Calculated properties

Within r²SCAN, a Ga atom (bonded to 4 O; 3.95 Å from the defect) at an O vacancy (charge 0; the missing O was bonded to 3 In; nearest metals In at 1.8 Å, In at 2.0 Å, In at 2.6 Å, Ga at 3.4 Å and Ga at 4.0 Å) in amorphous In-Ga-Zn oxide (In:Ga:Zn = 1:2:1) (remark: such values missed their lab check; a learned potential made the glass; includes a lasting rearrangement of the glass) is found to have a quadrupole coupling C_Q of ⁷¹Ga of -9.6 MHz and a field-gradient asymmetry η of 0.81.
the Be–Rh pair (neutral atoms, isolated) (lowest electronic state found, classical scattering by the repulsive part of the potential, by centre-of-mass energy) was studied in scalar-relativistic MP2 (remark: not checked against measurements), where its momentum-transfer cross section (at 100 eV) equals 2.13 Å², its momentum-transfer cross section (at 300 eV) equals 1.19 Å², its momentum-transfer cross section (at 1000 eV) equals 0.537 Å² and its momentum-transfer cross section (at 3000 eV) equals 0.226 Å².
The reaction Hf(acac)2* + 2 F* → Hf vacancy + HfF2(acac)2(g) at a top Hf atom (originally bonded to already come out onto the surface, 6.3 Å from its site, and has 6 F) on fluorinated monoclinic HfO2(-111), with 18.3 F per nm² (in a rebuilt form of the surface, 1.31 nm² cell) was studied in r²SCAN+rVV10 (remark: not checked against measurements; the surface has many rebuilt forms, and lower ones may exist; the surface is metastable, as it has a lower form), where its desorption energy of the etch product equals 4.11 eV.
the reaction Cu(dmap)2* → Cu(CH3N(CH3)CH2CH(CH2)O)(dmap)* + H* on Al-terminated θ-CuAl2(001) precovered with 1.1 dmap per nm² (1.83 nm² cell, dmap: 1-dimethylamino-2-propoxide) was studied in harmonic transition-state theory on optB88-vdW//rev-vdW-DF2 (remark: the same calculation in rev-vdW-DF2 missed its lab check on clean surfaces' barriers; the surface itself rearranges; may be too fast, as any rise to the separated fragments isn't counted), where its log10 of the forward rate constant in s⁻¹ (200 °C) equals -4.4, its log10 of the forward rate constant in s⁻¹ (300 °C) equals -1.4, its log10 of the forward rate constant in s⁻¹ (400 °C) equals 0.8 and its log10 of the reaction probability per collision from the gas (300 °C, if the layer doesn't block it) equals 0.0.
An O atom (bonded to 2 In, 1 Ga and 1 Zn; 3.53 Å from the defect) at interstitial H (charge +1; as a hydroxyl; nearest metals Ga at 2.4 Å, In at 2.6 Å, In at 2.9 Å, In at 3.1 Å and In at 3.3 Å) in In-Ga-Zn oxide (amorphous, 10:1:1 metal atomic ratio) was studied in r²SCAN (remark: such values missed their lab check; a learned potential made the glass; includes a lasting rearrangement of the glass), where its quadrupole coupling C_Q of ¹⁷O equals 2.58 MHz and its field-gradient asymmetry η equals 0.28.
gaseous NiF3 (name: nickel trifluoride) was studied in CCSD(T)//ωB97X-D3(BJ) (remark: not checked against measurements; an electronic state is unsure; not a one-electron transition, so may not be a spectrum's first strong band), where its vertical ionization energy equals 14.20 eV.
Within r²SCAN, cubic W [No. 229] (under a constant hydrostatic tension of 2 GPa, in tension along [111], other stresses relaxed, stress and strain counted from the hydrostatic state) is found to have a shortest W-W distance (among the unstrained crystal's neighbours, at the highest stress) of 2.7 Å and a longest W-W distance (among the unstrained crystal's neighbours, at the highest stress) of 3.44 Å.
one Br atom on free-standing monolayer h-BN with a four-atom hole (one N and its three neighbours) whose 6 rim atoms are replaced by O was studied in r²SCAN+rVV10 (remark: the atom probably desorbs more easily than it passes), where its zero-point correction to the barrier to pass through the sheet from where it lands equals 0.01 eV.